{"formula": "pristine Ta(110)", "case": "surface Ta atom (bonded to 10 Ta, and to Ga of the adsorbate; level with the adsorbate-free surface's top heavy atom; one of 2 alike) beside reacted GaMe3 (split into CH3Ga (on Ta) and 2 × CH3 (on Ta)), adsorbed at a surface density of 0.81 × 10¹⁴ per cm²", "xc": "r²SCAN+rVV10", "remark": "other products may be lower", "smallest bonded Ta–Ta distance [Å]": 2.77, "maximum bond distance r_max(Ta–Ta) [Å]": 3.36, "d(Ta–Ga_ads) [Å]": 2.67}